Relaxed structures from a DFT study of these cases:
- N on Si's site with added H near the interface of SiO2 on Si(001) (model 3)
- N on Si's site near the interface of SiO2 on Si(001) (model 3)

They can include metastable forms and reference structures, such as a clean host or a free molecule. Learned potentials proposed many of the starting structures, and made any amorphous part.

A periodic cell (H7NO69Si132), relaxed in r2SCAN:
209
Lattice="10.8886 0 0 0 10.8886 0 0.5359 0.1607 30.0152" pbc="T T T"
O 2.811 8.194 0.129
O 8.321 2.708 0.227
Si 1.66 7.107 0.596
Si 3.925 9.32 0.603
Si 1.28 1.27 0.698
Si 4.391 4.103 0.653
Si 7.452 7.368 0.734
Si 9.138 9.084 0.72
Si 7.248 1.573 0.763
Si 9.441 3.763 0.829
Si 2.81 5.412 1.835
Si 2.832 0.033 1.95
Si 8.326 5.515 1.936
Si 0.091 8.207 1.95
Si 5.577 8.206 1.899
Si 5.68 2.768 2.053
Si 8.302 10.839 2.061
Si 0.048 2.603 2.162
Si 4.226 6.763 3.225
Si 4.231 1.377 3.304
Si 1.487 4.079 3.294
Si 9.717 6.781 3.343
Si 1.459 9.565 3.32
Si 6.994 4.165 3.373
Si 6.841 9.558 3.365
Si 9.632 1.249 3.49
Si 2.859 8.148 4.596
Si 8.278 8.159 4.641
Si 5.538 0.029 4.726
Si 2.86 2.734 4.654
Si 8.3 2.729 4.721
Si 0.163 5.424 4.7
Si 5.564 5.471 4.679
Si 0.148 10.838 4.784
Si 1.51 1.371 6.044
Si 4.218 4.093 6.022
Si 1.525 6.807 6.016
Si 6.935 6.818 6.035
Si 4.183 9.506 6.019
Si 6.921 1.383 6.062
Si 9.688 4.064 6.055
Si 9.628 9.48 6.057
Si 0.149 2.707 7.414
Si 5.568 2.745 7.393
Si 8.303 5.433 7.37
Si 2.872 5.451 7.389
Si 11.017 8.133 7.374
Si 5.568 8.176 7.389
Si 2.846 10.877 7.381
Si 8.29 10.883 7.393
Si 4.21 1.368 8.712
Si 1.522 4.072 8.741
Si 6.951 4.085 8.745
Si 9.672 6.771 8.729
Si 1.468 9.518 8.72
Si 9.661 1.339 8.759
Si 4.224 6.809 8.764
Si 6.922 9.538 8.754
Si 2.881 2.711 10.098
Si 8.296 2.707 10.102
Si 5.603 5.441 10.106
Si 11.039 5.413 10.077
Si 8.304 8.14 10.057
Si 2.827 8.182 10.085
Si 5.551 10.928 10.078
Si 11.027 10.864 10.109
Si 1.527 1.34 11.447
Si 9.701 4.048 11.433
Si 1.501 6.77 11.432
Si 9.656 9.473 11.428
Si 4.158 9.601 11.415
Si 6.895 1.377 11.463
Si 4.26 4.059 11.458
Si 6.965 6.808 11.454
Si 5.539 8.24 12.677
Si 8.243 10.827 12.716
Si 11.074 2.692 12.782
Si 2.916 5.444 12.77
Si 8.351 5.404 12.778
Si 10.997 8.083 12.786
Si 5.58 2.738 12.903
Si 2.85 10.922 12.889
Si 9.618 1.294 13.993
Si 1.573 4.075 14.118
Si 4.28 6.877 14.066
Si 1.474 9.429 14.116
Si 6.853 9.533 14.107
Si 6.992 4.141 14.209
Si 9.652 6.745 14.201
Si 4.216 1.392 14.324
Si 10.764 10.623 15.318
Si 8.387 2.661 15.433
Si 5.995 5.951 15.409
Si 7.905 7.85 15.376
Si 11.109 5.382 15.502
Si 2.897 8.156 15.495
Si 3.099 3.047 15.631
Si 5.601 10.88 15.629
O 0.832 0.626 16.308
Si 10.105 3.636 16.691
Si 4.372 4.779 16.734
Si 9.133 9.51 16.728
Si 1.805 6.552 16.814
Si 7.274 1.163 16.86
Si 4.33 9.362 16.919
O 2.325 2.551 17.034
Si 0.8 1.977 17.201
O 3.094 5.649 17.315
O 8.259 10.792 17.307
H 7.516 7.627 17.677
H 3.454 10.192 17.802
O 5.063 4.017 17.986
H 9.629 4.05 18.029
O 9.916 8.871 18.012
O 1.012 7.097 18.135
O 6.878 2.09 18.164
N 6.986 7.378 18.512
O 0.371 1.445 18.66
Si 5.595 8.363 18.68
Si 6.328 3.476 18.826
Si 10.551 7.627 18.847
O 7.445 4.656 18.923
O 9.443 6.439 18.933
Si 7.886 6.172 19.352
O 5.941 9.811 19.391
O 4.664 7.532 19.732
Si 10.885 1.299 20.21
O 5.787 3.14 20.3
O 10.987 8.165 20.306
O 9.279 1.2 20.512
O 0.636 10.784 20.739
O 4.607 0.814 20.791
Si 5.6 10.435 20.846
O 0.582 2.615 20.906
O 3.212 3.003 20.985
O 7.792 6.311 20.959
Si 4.678 2.382 21.196
Si 4.517 7.711 21.334
Si 10.863 9.419 21.317
O 1.558 4.976 21.529
O 6.982 10.976 21.474
Si 8.566 0.257 21.637
O 9.277 9.69 21.565
Si 1.781 3.356 21.673
O 2.995 7.313 21.689
O 4.893 9.25 21.714
O 5.511 6.719 22.131
Si 6.996 6.129 22.349
Si 2.3 6.072 22.456
O 5.184 2.561 22.726
O 0.703 9.079 22.707
O 6.973 4.559 22.751
O 8.819 0.906 23.092
O 1.665 2.799 23.18
O 3.475 5.234 23.189
O 7.676 6.992 23.531
Si 6.179 3.455 23.635
O 1.305 6.671 23.575
H 2.114 3.238 23.909
Si 0.641 8.091 23.976
O 7.174 2.468 24.432
O 10.011 7.805 24.376
Si 8.105 1.149 24.514
O 5.318 4.272 24.736
Si 3.929 5.082 24.72
Si 8.599 7.222 24.832
O 7.225 10.722 24.916
O 1.401 8.763 25.215
O 2.737 4.186 25.358
O 4.077 6.536 25.388
O 9.293 1.42 25.574
O 8.769 5.785 25.571
O 5.444 8.812 25.749
O 7.964 8.323 25.841
H 2.906 10.658 25.936
Si 6.89 9.529 25.969
O 0.728 2.679 26.19
Si 2.172 9.49 26.432
Si 4.539 7.658 26.459
Si 2.002 3.554 26.647
Si 10.133 2.22 26.687
O 3.225 8.399 27.049
O 9.337 3.588 27.054
Si 8.954 5.165 27.052
O 3.078 2.605 27.384
O 6.916 10.21 27.44
O 5.218 4.187 27.451
O 1.099 9.979 27.543
O 1.604 4.797 27.586
O 5.382 6.862 27.602
O 5.364 1.476 27.728
O 7.563 5.34 27.842
O 10.141 6.021 27.776
O 10.339 1.184 27.92
Si 4.536 2.828 28.035
Si 5.988 5.454 28.135
Si 6.125 0.257 28.489
Si 0.57 5.526 28.583
Si 11.02 10.751 28.58
O 9.916 9.707 29.156
O 1.371 6.734 29.289
H 7.709 7.296 29.314
O 5.058 10.215 29.277
O 7.185 0.942 29.486
O 4.403 3.096 29.627
O 10.954 4.421 29.638
H 2.318 2.356 29.697
O 5.759 5.35 29.742
O 0.943 0.297 29.906

A periodic cell (H7NO69Si132, charge -1, net moment 1 μB), relaxed in r2SCAN:
209
Lattice="10.8886 0 0 0 10.8886 0 0.5359 0.1607 30.0152" pbc="T T T"
O 2.816 8.199 0.131
O 8.323 2.713 0.23
Si 1.665 7.112 0.603
Si 3.929 9.325 0.611
Si 1.286 1.282 0.708
Si 4.401 4.108 0.656
Si 7.458 7.376 0.744
Si 9.145 9.094 0.727
Si 7.251 1.577 0.77
Si 9.439 3.771 0.835
Si 2.816 5.414 1.839
Si 8.328 5.52 1.948
Si 5.581 8.211 1.909
Si 2.833 0.036 1.958
Si 0.097 8.212 1.956
Si 5.684 2.772 2.06
Si 8.305 10.845 2.069
Si 0.047 2.609 2.169
Si 4.229 6.765 3.235
Si 4.235 1.38 3.313
Si 1.492 4.083 3.301
Si 1.462 9.567 3.331
Si 6.996 4.167 3.385
Si 9.724 6.786 3.351
Si 6.846 9.564 3.376
Si 9.633 1.255 3.501
Si 2.861 8.148 4.61
Si 8.286 8.164 4.65
Si 5.54 0.032 4.737
Si 2.863 2.736 4.664
Si 8.3 2.731 4.735
Si 0.168 5.427 4.709
Si 5.564 5.471 4.693
Si 0.148 10.839 4.796
Si 4.218 4.09 6.039
Si 1.528 6.805 6.034
Si 6.941 6.823 6.039
Si 4.187 9.507 6.03
Si 1.513 1.371 6.053
Si 6.922 1.384 6.079
Si 9.692 4.068 6.066
Si 9.633 9.48 6.076
Si 0.151 2.706 7.423
Si 5.568 2.743 7.414
Si 2.872 5.447 7.41
Si 8.306 5.44 7.377
Si 0.134 8.13 7.398
Si 5.576 8.175 7.397
Si 2.846 10.876 7.393
Si 8.289 10.882 7.412
Si 4.205 1.361 8.733
Si 1.481 9.514 8.744
Si 9.664 1.342 8.77
Si 1.514 4.069 8.762
Si 6.955 4.095 8.753
Si 4.238 6.808 8.772
Si 9.67 6.768 8.753
Si 6.92 9.534 8.775
Si 2.874 2.704 10.118
Si 8.303 2.723 10.107
Si 5.612 5.447 10.124
Si 11.03 5.404 10.105
Si 8.3 8.138 10.085
Si 2.854 8.174 10.104
Si 5.542 10.918 10.105
Si 11.022 10.856 10.119
Si 1.508 6.775 11.431
Si 9.665 9.465 11.449
Si 1.52 1.321 11.462
Si 6.897 1.391 11.45
Si 4.262 4.059 11.464
Si 9.678 4.055 11.478
Si 6.976 6.793 11.494
Si 4.184 9.573 11.472
Si 8.23 10.837 12.707
Si 11.054 2.668 12.796
Si 2.91 5.441 12.773
Si 10.977 8.034 12.798
Si 5.593 8.229 12.763
Si 5.587 2.739 12.903
Si 8.38 5.45 12.855
Si 2.822 10.883 12.912
Si 9.592 1.274 14.017
Si 1.553 4.066 14.103
Si 4.247 6.88 14.094
Si 1.411 9.413 14.147
Si 6.972 4.152 14.227
Si 6.899 9.574 14.151
Si 4.21 1.372 14.291
Si 9.556 6.893 14.288
Si 8.352 2.651 15.448
Si 11.058 5.402 15.426
Si 10.606 10.509 15.357
Si 5.874 5.884 15.464
Si 2.847 8.139 15.521
Si 3.047 2.981 15.596
Si 5.585 10.876 15.64
O 0.572 0.468 16.479
Si 7.609 7.332 16.552
Si 10.092 3.646 16.65
Si 4.273 4.691 16.73
H 8.573 6.205 16.73
Si 1.741 6.5 16.803
Si 8.963 9.393 16.783
Si 7.249 1.148 16.888
O 2.255 2.372 16.934
Si 4.301 9.352 16.922
Si 0.707 1.915 17.188
O 3.001 5.566 17.324
O 8.2 10.766 17.361
H 3.449 10.186 17.827
O 4.991 3.958 17.993
H 9.639 4.068 17.996
O 0.962 7.051 18.132
O 9.89 8.87 18.057
O 6.854 2.083 18.192
N 6.972 7.343 18.268
Si 5.625 8.332 18.631
O 0.383 1.588 18.731
Si 6.293 3.482 18.81
O 7.401 4.671 18.875
Si 10.533 7.621 18.87
O 9.429 6.445 19.063
Si 7.825 6.209 19.258
O 6.009 9.753 19.391
O 4.746 7.491 19.736
Si 10.865 1.321 20.244
O 5.77 3.188 20.306
O 11.038 8.165 20.314
O 9.255 1.188 20.521
O 4.649 0.825 20.726
O 0.629 10.795 20.726
Si 5.61 10.42 20.81
O 7.604 6.405 20.858
O 0.529 2.589 21.049
O 3.185 2.96 20.994
Si 4.676 2.383 21.173
Si 4.507 7.719 21.318
Si 10.878 9.422 21.304
O 6.975 10.934 21.5
Si 8.561 0.226 21.637
O 1.549 4.948 21.56
O 2.981 7.29 21.632
O 9.287 9.668 21.557
Si 1.778 3.329 21.724
O 4.828 9.276 21.67
O 5.466 6.791 22.234
Si 6.955 6.175 22.307
Si 2.298 6.072 22.441
O 5.184 2.561 22.709
O 6.947 4.598 22.7
O 0.715 9.109 22.708
O 8.826 0.868 23.097
O 1.727 2.793 23.243
O 3.475 5.245 23.189
O 7.736 6.995 23.465
Si 6.183 3.478 23.591
O 1.321 6.695 23.565
H 2.2 3.248 23.945
Si 0.66 8.114 23.968
O 7.203 2.505 24.378
O 10.036 7.824 24.392
Si 8.106 1.168 24.5
O 5.333 4.284 24.714
Si 3.947 5.099 24.713
Si 8.609 7.238 24.795
O 7.199 10.768 24.934
O 1.428 8.784 25.205
O 2.764 4.206 25.378
O 4.094 6.55 25.386
O 9.293 1.445 25.563
O 8.764 5.81 25.559
O 7.951 8.345 25.787
O 5.434 8.835 25.759
Si 6.885 9.551 25.962
H 2.926 10.668 25.963
O 0.74 2.693 26.193
Si 2.181 9.499 26.438
Si 4.543 7.668 26.464
Si 10.14 2.236 26.677
Si 2.016 3.566 26.653
O 9.346 3.609 27.037
Si 8.961 5.186 27.036
O 3.224 8.398 27.058
O 3.089 2.611 27.388
O 5.234 4.19 27.446
O 6.926 10.206 27.446
O 1.095 9.986 27.538
O 1.612 4.803 27.597
O 5.389 6.868 27.603
O 5.374 1.476 27.726
O 7.573 5.354 27.835
O 10.153 6.036 27.76
O 10.338 1.194 27.906
Si 4.551 2.831 28.034
Si 5.999 5.46 28.134
Si 6.135 0.257 28.494
Si 0.571 5.535 28.585
Si 11.022 10.765 28.576
O 9.921 9.724 29.162
O 1.371 6.742 29.294
H 7.716 7.303 29.323
O 5.065 10.219 29.282
O 7.193 0.947 29.487
O 4.422 3.1 29.625
O 10.94 4.433 29.633
H 2.335 2.378 29.721
O 5.77 5.353 29.738
O 0.956 0.321 29.891

A periodic cell (H7NO69Si132, charge -1, net moment 1 μB), relaxed in r2SCAN:
209
Lattice="10.8886 0 0 0 10.8886 0 0.5359 0.1607 30.0152" pbc="T T T"
O 2.805 8.195 0.146
O 8.314 2.703 0.24
Si 4.394 4.105 0.649
Si 1.652 7.104 0.61
Si 3.926 9.319 0.617
Si 1.286 1.29 0.718
Si 9.139 9.104 0.735
Si 7.242 1.566 0.78
Si 9.43 3.773 0.825
Si 7.449 7.383 0.757
Si 2.805 5.406 1.848
Si 5.569 8.208 1.931
Si 2.826 0.033 1.967
Si 8.316 5.518 1.954
Si 0.082 8.207 1.968
Si 5.668 2.767 2.065
Si 8.29 10.841 2.095
Si 10.92 2.612 2.174
Si 4.218 1.379 3.332
Si 1.474 4.081 3.321
Si 4.211 6.761 3.254
Si 1.447 9.566 3.343
Si 6.978 4.165 3.394
Si 9.701 6.785 3.373
Si 6.828 9.559 3.406
Si 9.617 1.261 3.518
Si 2.837 8.144 4.63
Si 2.839 2.729 4.691
Si 0.144 5.423 4.735
Si 5.544 5.463 4.712
Si 8.259 8.154 4.69
Si 5.516 0.029 4.767
Si 8.275 2.731 4.755
Si 0.13 10.838 4.812
Si 1.486 1.364 6.089
Si 6.897 1.386 6.107
Si 4.195 4.09 6.066
Si 9.66 4.063 6.098
Si 1.501 6.807 6.06
Si 6.906 6.807 6.082
Si 4.155 9.503 6.063
Si 9.611 9.485 6.103
Si 5.537 2.739 7.449
Si 2.843 5.447 7.436
Si 8.27 5.422 7.429
Si 10.993 8.131 7.431
Si 5.532 8.165 7.438
Si 2.812 10.865 7.439
Si 8.264 10.885 7.443
Si 11 2.695 7.46
Si 9.629 1.334 8.831
Si 4.176 1.356 8.771
Si 1.479 4.069 8.782
Si 6.918 4.07 8.818
Si 4.183 6.805 8.829
Si 9.634 6.773 8.786
Si 1.437 9.509 8.803
Si 6.89 9.53 8.794
Si 2.823 2.699 10.141
Si 10.995 5.406 10.129
Si 8.266 8.149 10.12
Si 5.519 10.902 10.132
Si 8.257 2.688 10.196
Si 5.57 5.443 10.17
Si 2.787 8.165 10.183
Si 10.973 10.841 10.197
Si 1.473 1.334 11.514
Si 6.868 1.31 11.547
Si 4.201 4.052 11.488
Si 9.653 4.068 11.512
Si 1.416 6.761 11.521
Si 6.929 6.822 11.522
Si 9.595 9.459 11.547
Si 4.15 9.581 11.503
Si 2.854 5.426 12.816
Si 5.542 8.242 12.803
Si 5.521 2.7 12.898
Si 11.001 2.684 12.855
Si 8.325 5.457 12.867
Si 10.873 8.021 12.924
Si 8.159 10.754 12.899
Si 2.804 10.901 12.94
Si 9.566 1.278 14.092
Si 4.226 6.849 14.103
Si 1.403 9.411 14.147
Si 1.514 4.061 14.169
Si 6.899 4.144 14.152
Si 4.187 1.377 14.349
Si 6.846 9.394 14.384
Si 9.473 6.78 14.462
Si 5.923 5.897 15.435
Si 10.71 10.589 15.396
Si 2.854 8.154 15.508
Si 8.262 2.804 15.618
Si 3.069 3.022 15.633
Si 11.067 5.382 15.555
Si 5.558 10.899 15.703
Si 7.704 7.729 16.077
O 0.84 0.558 16.362
H 7.554 3.87 16.525
Si 4.327 4.733 16.703
Si 10.162 3.601 16.758
Si 1.797 6.54 16.834
Si 4.261 9.376 16.94
Si 9.123 9.503 16.874
Si 7.25 1.161 16.967
O 2.359 2.482 17.051
Si 0.836 1.924 17.222
O 3.067 5.612 17.325
O 8.286 10.845 17.404
O 5.027 3.942 17.939
H 3.389 10.123 17.897
N 7.085 7.43 18.017
H 9.735 3.982 18.127
O 1.058 7.133 18.165
O 10.023 9.004 18.168
O 6.871 2.065 18.297
Si 5.723 8.344 18.497
O 0.447 1.443 18.708
Si 6.333 3.53 18.784
O 7.419 4.744 18.793
O 9.474 6.489 18.854
Si 10.598 7.661 18.878
Si 7.86 6.301 19.081
O 6.08 9.773 19.28
O 4.913 7.458 19.634
Si 10.928 1.256 20.234
O 5.798 3.313 20.291
O 11.04 8.082 20.385
O 9.319 1.148 20.509
O 4.757 0.88 20.628
O 7.666 6.487 20.709
Si 5.664 10.435 20.698
O 0.677 10.735 20.745
O 0.602 2.554 20.99
O 3.24 2.95 20.985
Si 4.753 2.422 21.132
Si 4.594 7.719 21.199
Si 10.905 9.377 21.336
O 7.02 10.896 21.444
O 1.604 4.935 21.52
O 3.074 7.245 21.503
O 4.832 9.297 21.52
Si 8.597 0.198 21.617
O 9.318 9.638 21.574
Si 1.826 3.316 21.691
Si 7.055 6.224 22.182
O 5.566 6.852 22.161
Si 2.386 6.066 22.367
O 7.016 4.65 22.611
O 5.275 2.582 22.666
O 0.736 9.103 22.749
O 8.838 0.852 23.074
O 3.556 5.248 23.137
O 1.748 2.799 23.216
O 7.874 7.011 23.347
Si 6.265 3.535 23.526
O 1.44 6.705 23.508
H 2.224 3.258 23.913
Si 0.736 8.077 23.982
O 7.292 2.574 24.325
O 10.139 7.717 24.447
Si 8.135 1.201 24.473
O 5.41 4.325 24.662
Si 4.006 5.113 24.67
Si 8.649 7.235 24.742
O 7.188 10.838 24.939
O 1.5 8.75 25.219
O 2.825 4.222 25.354
O 4.131 6.562 25.355
O 9.338 1.447 25.527
O 8.688 5.82 25.551
O 7.988 8.398 25.671
O 5.465 8.842 25.743
Si 6.908 9.578 25.927
H 2.948 10.663 26.009
O 0.778 2.715 26.158
Si 4.587 7.664 26.447
Si 2.219 9.476 26.465
Si 10.18 2.242 26.641
Si 2.058 3.581 26.623
O 9.371 3.609 26.996
Si 8.968 5.183 27.012
O 3.278 8.384 27.077
O 3.118 2.614 27.362
O 5.282 4.166 27.434
O 6.95 10.189 27.435
O 1.642 4.799 27.591
O 5.444 6.849 27.568
O 1.111 9.942 27.557
O 5.387 1.451 27.732
O 10.183 6.031 27.702
O 10.385 1.191 27.867
O 7.614 5.328 27.876
Si 4.576 2.819 28.022
Si 6.03 5.443 28.129
Si 6.152 0.231 28.491
Si 0.579 5.528 28.561
Si 11.041 10.763 28.569
O 9.922 9.749 29.174
O 1.366 6.73 29.296
H 7.696 7.312 29.338
O 5.083 10.191 29.285
O 7.201 0.923 29.496
O 4.43 3.096 29.611
O 10.913 4.435 29.607
H 2.344 2.401 29.748
O 5.759 5.353 29.73
O 0.973 0.334 29.879

A periodic cell (H7NO69Si132), relaxed in r2SCAN:
209
Lattice="10.8886 0 0 0 10.8886 0 0.5359 0.1607 30.0152" pbc="T T T"
O 2.813 8.179 0.147
O 8.321 2.69 0.24
Si 1.656 7.093 0.606
Si 3.928 9.307 0.617
Si 1.288 1.269 0.717
Si 4.397 4.105 0.656
Si 9.136 9.092 0.733
Si 7.244 1.559 0.778
Si 9.439 3.759 0.82
Si 7.455 7.365 0.753
Si 2.81 5.4 1.852
Si 8.326 5.502 1.949
Si 5.577 8.194 1.924
Si 2.83 0.017 1.968
Si 0.087 8.197 1.959
Si 5.676 2.76 2.063
Si 8.293 10.828 2.091
Si 0.043 2.6 2.17
Si 4.23 1.362 3.323
Si 1.487 4.063 3.317
Si 4.224 6.746 3.25
Si 1.457 9.546 3.339
Si 6.994 4.148 3.391
Si 9.718 6.766 3.36
Si 6.839 9.539 3.4
Si 9.632 1.242 3.509
Si 2.852 8.127 4.624
Si 2.855 2.71 4.681
Si 8.293 2.71 4.747
Si 0.158 5.405 4.726
Si 5.56 5.445 4.706
Si 8.279 8.131 4.673
Si 0.143 10.818 4.805
Si 5.528 10.901 4.757
Si 1.52 6.783 6.048
Si 1.506 1.341 6.076
Si 6.916 1.362 6.096
Si 9.682 4.04 6.087
Si 4.215 4.064 6.055
Si 6.935 6.783 6.069
Si 4.173 9.484 6.053
Si 9.628 9.457 6.089
Si 0.137 2.672 7.444
Si 5.559 2.714 7.438
Si 2.866 5.423 7.42
Si 8.293 5.391 7.42
Si 5.566 8.148 7.414
Si 11.014 8.106 7.416
Si 2.832 10.846 7.43
Si 8.28 10.852 7.426
Si 4.204 1.33 8.763
Si 9.65 1.301 8.798
Si 1.512 4.038 8.768
Si 6.941 4.038 8.811
Si 9.66 6.742 8.77
Si 4.229 6.78 8.79
Si 1.458 9.483 8.785
Si 6.911 9.506 8.792
Si 2.865 2.678 10.132
Si 11.025 5.372 10.107
Si 2.853 8.15 10.13
Si 8.287 8.108 10.103
Si 5.542 10.881 10.137
Si 8.274 2.627 10.171
Si 5.594 5.422 10.156
Si 10.989 10.821 10.171
Si 1.522 6.721 11.438
Si 1.509 1.301 11.478
Si 4.25 4.026 11.489
Si 9.678 4.001 11.46
Si 6.948 6.796 11.519
Si 9.603 9.435 11.51
Si 4.178 9.553 11.505
Si 6.889 1.272 11.57
Si 11.035 2.635 12.808
Si 2.901 5.398 12.813
Si 8.319 5.355 12.806
Si 11.029 8.047 12.769
Si 5.557 8.208 12.824
Si 5.564 2.701 12.93
Si 8.161 10.678 12.918
Si 2.828 10.89 12.93
Si 9.582 1.242 14.032
Si 1.537 4.02 14.127
Si 9.778 6.609 14.129
Si 4.253 6.823 14.135
Si 1.437 9.399 14.144
Si 6.963 4.102 14.248
Si 4.17 1.401 14.344
Si 6.739 9.423 14.458
H 8.84 7.415 15.042
Si 10.707 10.567 15.357
Si 8.362 2.63 15.454
Si 11.12 5.314 15.544
Si 5.943 5.853 15.494
Si 2.855 8.137 15.523
Si 3.038 3.017 15.635
Si 5.487 10.953 15.74
Si 7.42 7.79 16.338
O 0.784 0.557 16.354
Si 10.069 3.594 16.725
Si 4.288 4.716 16.755
Si 1.776 6.536 16.848
Si 7.245 1.186 16.921
Si 9.108 9.503 16.852
O 2.28 2.499 17.035
Si 4.157 9.447 16.974
Si 0.761 1.926 17.218
O 3.051 5.628 17.361
O 8.238 10.826 17.366
H 3.227 10.205 17.864
O 4.945 3.905 17.996
H 9.605 4.031 18.062
N 6.918 7.552 18.101
O 10.016 9.035 18.136
O 6.92 2.166 18.207
O 0.977 7.1 18.154
Si 5.553 8.461 18.608
O 0.364 1.432 18.691
O 7.315 4.84 18.7
Si 6.305 3.56 18.786
O 9.354 6.574 18.826
Si 10.543 7.686 18.872
Si 7.756 6.37 19.103
O 5.962 9.875 19.354
O 4.797 7.552 19.741
Si 10.91 1.292 20.244
O 5.86 3.298 20.308
O 10.984 8.114 20.37
O 9.306 1.219 20.557
O 4.682 0.943 20.717
O 7.571 6.512 20.716
Si 5.607 10.516 20.8
O 0.646 10.763 20.75
O 0.643 2.602 20.924
O 3.266 3.097 20.959
Si 4.743 2.499 21.166
Si 4.538 7.794 21.326
Si 10.862 9.406 21.337
O 1.566 4.999 21.547
O 6.993 10.987 21.472
O 3.022 7.33 21.629
O 4.816 9.367 21.643
O 9.274 9.684 21.56
Si 8.576 0.256 21.651
Si 1.831 3.382 21.67
Si 7.022 6.267 22.227
O 5.537 6.906 22.237
Si 2.335 6.107 22.439
O 6.999 4.694 22.641
O 5.244 2.66 22.699
O 0.694 9.104 22.737
O 8.828 0.874 23.117
O 1.757 2.805 23.172
O 3.517 5.277 23.172
O 7.898 7.052 23.343
Si 6.252 3.583 23.568
O 1.371 6.718 23.576
H 2.219 3.24 23.895
Si 0.708 8.127 24.012
O 7.269 2.598 24.346
Si 8.099 1.216 24.508
O 10.114 7.814 24.513
O 5.402 4.384 24.694
Si 3.973 5.127 24.705
Si 8.637 7.272 24.765
O 7.138 10.852 24.939
O 1.522 8.836 25.193
O 2.812 4.188 25.353
O 4.063 6.573 25.397
O 9.289 1.446 25.576
O 8.696 5.845 25.55
O 7.928 8.405 25.685
O 5.413 8.856 25.754
Si 6.857 9.592 25.933
H 2.962 10.712 26.065
O 0.752 2.698 26.16
Si 4.541 7.682 26.475
Si 2.21 9.524 26.479
Si 2.03 3.57 26.626
Si 10.153 2.251 26.667
O 9.361 3.631 27.002
Si 8.951 5.203 27.016
O 3.237 8.41 27.104
O 3.085 2.616 27.388
O 5.239 4.182 27.444
O 6.92 10.203 27.437
O 1.076 9.972 27.547
O 1.606 4.809 27.561
O 5.407 6.866 27.589
O 5.366 1.466 27.741
O 10.153 6.048 27.731
O 10.361 1.217 27.906
O 7.579 5.342 27.851
Si 4.548 2.828 28.036
Si 6.001 5.455 28.131
Si 6.131 0.244 28.497
Si 0.564 5.529 28.559
Si 11.015 10.774 28.58
O 9.903 9.747 29.175
O 1.369 6.719 29.297
H 7.707 7.292 29.334
O 5.069 10.198 29.291
O 7.19 0.925 29.498
O 4.417 3.099 29.627
O 10.92 4.423 29.603
H 2.347 2.367 29.737
O 5.757 5.353 29.737
O 0.954 0.315 29.899
